First-principles data

cubic Sr₄Zn in Pm3̄m by HSE => elastic constant C11 8.43 GPa, elastic constant C12 17.41 GPa, elastic constant C44 5.18 GPa
hexagonal ScN in P6̄m2 by GGA-PBEsol (remark: doubtful: the cell is unstable against strain in DFT) => elastic constant C11 382.6 GPa, elastic constant C12 137.5 GPa, elastic constant C13 13.30 GPa, elastic constant C33 620.4 GPa, elastic constant C44 -22.16 GPa
hexagonal KClF₂ in P6₃/mmc by PET-MAD-S 1.6 (machine-learned potential) => elastic constant C11 30.47 GPa, elastic constant C12 12.83 GPa, elastic constant C13 15.81 GPa, elastic constant C33 27.94 GPa, elastic constant C44 -3.79 GPa
trigonal NaKSeS in P3m1 by PET-MAD-S 1.6 (machine-learned potential) (remark: doubtful: the cell is unstable against strain in DFT) => elastic constant C11 37.10 GPa, elastic constant C12 30.01 GPa, elastic constant C13 -2.16 GPa, elastic constant C33 61.27 GPa, elastic constant C44 -3.63 GPa
Zr2TaNbGe2 in P-4m2 by PET-MAD-S 1.6 (machine-learned potential) => elastic constant C11 148.8 GPa, elastic constant C12 174.8 GPa, elastic constant C13 64.35 GPa, elastic constant C33 288.5 GPa, elastic constant C44 66.90 GPa
trigonal Ag₂TiF₆ in P3̄1m by PET-MAD-S 1.6+D3(BJ) (machine-learned potential) (remark: doubtful: the cell is unstable against strain in DFT) => elastic constant C11 71.39 GPa, elastic constant C12 59.83 GPa, elastic constant C13 67.72 GPa, elastic constant C33 84.56 GPa, elastic constant C44 5.96 GPa
La3AlS6 in P3m1 by PET-OMAD-S+D3(BJ) (machine-learned potential) => elastic constant C11 42.64 GPa, elastic constant C12 109.1 GPa, elastic constant C13 52.83 GPa, elastic constant C33 72.66 GPa, elastic constant C44 32.71 GPa
cubic KLiSeO₄ in F4̄3m by GGA-PBEsol => elastic constant C11 30.44 GPa, elastic constant C12 37.25 GPa, elastic constant C44 -75.44 GPa
W5Ru3 in P4/mmm by GGA-PBEsol (remark: doubtful: the cell is unstable against strain in DFT) => elastic constant C11 279.5 GPa, elastic constant C12 371.2 GPa, elastic constant C13 278.1 GPa, elastic constant C33 343.0 GPa, elastic constant C44 110.1 GPa
rhombohedral LaBr₂I in R3̄m by PET-OMAD-S+D3(BJ) (machine-learned potential) (remark: doubtful: the cell is unstable against strain in DFT) => elastic constant C11 46.62 GPa, elastic constant C12 47.61 GPa, elastic constant C13 10.86 GPa, elastic constant C33 47.21 GPa, elastic constant C44 13.87 GPa
trigonal ScGa₄AlAs₆ in P3m1 by PET-OMAD-S (machine-learned potential) (remark: doubtful: the cell is unstable against strain in DFT) => elastic constant C11 100.5 GPa, elastic constant C12 46.42 GPa, elastic constant C13 36.55 GPa, elastic constant C33 126.5 GPa, elastic constant C44 -23.20 GPa
VAl2F4 in I4/mmm by GGA-PBEsol => elastic constant C11 151.5 GPa, elastic constant C12 44.50 GPa, elastic constant C13 18.07 GPa, elastic constant C33 141.3 GPa, elastic constant C44 18.20 GPa, largest spin moment on one atom 1.790 μB
KLiMg2As2 in P4mm by GGA-PBEsol (remark: doubtful: the cell is unstable against strain in DFT) => elastic constant C11 73.96 GPa, elastic constant C12 1.93 GPa, elastic constant C13 13.09 GPa, elastic constant C33 25.39 GPa, elastic constant C44 -37.95 GPa
rhombohedral Pt₃Se₂ in R32 by MACE-MPA-0 (machine-learned potential) => elastic constant C11 133.9 GPa, elastic constant C12 88.68 GPa, elastic constant C13 70.01 GPa, elastic constant C33 164.2 GPa, elastic constant C44 -5.72 GPa
MgPd3Ni2 in P-3m1 by PET-OMat-S (machine-learned potential) => elastic constant C11 244.8 GPa, elastic constant C12 116.0 GPa, elastic constant C13 78.83 GPa, elastic constant C33 264.8 GPa, elastic constant C44 29.80 GPa
rhombohedral Ba₂CuSi in R3m by PET-OMAD-S (machine-learned potential) => elastic constant C11 50.85 GPa, elastic constant C12 4.58 GPa, elastic constant C13 0.01 GPa, elastic constant C33 0.07 GPa, elastic constant C44 -0.01 GPa